Formula  Symmetry  Theory  G_VRH [GPa]  Aggregate Young's modulus Y (VRH) [GPa]  Single-crystal elastic constant C11 [GPa]  Single-crystal elastic constant C12 [GPa]  Single-crystal elastic constant C44 [GPa]  ν (Hill average)
Co5Hf  F-43m  PET-OMat-S (machine-learned potential)  62.39  166.2  235.4  129.8  69.76  0.332